First-principles data

| Formula | Space group | Case | Theory | Remark | Result | lab value |
|---|---|---|---|---|---|---|
| hexagonal ScIr₆Si₄ | P6̄m2, no. 187 | neutral Ir vacancy (V_{Ir}) (11-fold site), 33-atom simulation cell, with respect to the elemental phases | HSE | doubtful: it includes the strain energy of another functional's geometry | formation energy 2.29 eV | - |
| tetragonal Ti₈Al | I4/mmm, no. 139 | (001) face, 7.9 Å thick | HSE03 | - | work function 3.83 eV | - |
| Ta2VMo3 | P4/mmm | (110) surface, 8.9 Å film | HISS+SOC | - | density of states within about 0.2 eV of the Fermi level 0.604 states/eV per atom | - |
| monoclinic Sc₃PTe | P2₁/m, no. 11 | (010) face, 5.8 Å thick | DFT-LDA | - | density of states within about 0.2 eV of the Fermi level 1.187 states/eV per atom | - |
| tetragonal Y₄RuCu₃ | P4/mmm, no. 123 | (110) face, 12.0 Å thick | GGA-PBEsol | - | surface energy 1.29 J/m² | - |
| triclinic HgGa₂Se₃Te | P1, no. 1 | Ag atom occupying a Hg lattice site (Ag_{Hg}), 1 out of 5 | r²SCAN+D3(BJ)-ATM | doubtful: it includes the strain energy of another functional's geometry | substitution energy 0.87 eV | - |
| tetragonal Ag₂ZnSiTe₄ | I4̄2m, no. 121 | Al atom occupying a Si lattice site (Al_{Si}), 1 out of 5 | GGA-PBEsol | doubtful | substitution energy -1.01 eV | - |
| tetragonal Nb₂Ni | I4/mcm, no. 140 | - | MACE-MPA-0 (machine-learned potential) | without LO-TO splitting | highest zone-center phonon 252 cm⁻¹ | - |
| Ta2NbRu | Fm-3m | (110) surface, 11.3 Å film | GGA-PBEsol | - | computed band gap 0.00 eV | - |
| Pd5Au2Al | I4/mmm | - | r²SCAN | - | density of states within about 0.4 eV of the Fermi level 0.641 states/eV per atom | - |
| triclinic Pt₂Au₂Cu₃ | P1̄, no. 2 | (001) face, 12.3 Å thick | EAM (force field) | - | surface energy 2.62 J/m² | - |
| bcc chromium | - | (311) face, 6.4 Å thick | r²SCAN+rVV10 | - | work function 4.31 eV | Cr (α, bcc, Im-3m): work function 4.5 eV |
| tetragonal AuAl | P4/nmm, no. 129 | (110) face, 10.0 Å thick | HSE | doubtful: it includes the strain energy of another functional's geometry | surface energy 0.49 J/m² | - |
| monoclinic GaAl₅As₃Sb₃ | Pm, no. 6 | neutral Sb vacancy (V_{Sb}) (site 3 of 3), 24 atoms per supercell | MGGAC | doubtful | net spin moment of the cell 0.333 μB; largest spin moment on one atom 0.038 μB | - |
| hexagonal LaAuGe | P6̄m2, no. 187 | As atom occupying a Ge lattice site (As_{Ge}), 1 out of 12 | HISS | - | density of states within about 0.4 eV of the Fermi level 0.395 states/eV per atom | - |
| InGa2AlSe6 | C2/c | (110) surface, 8.4 Å film | rSCAN | - | ionization energy 6.05 eV | - |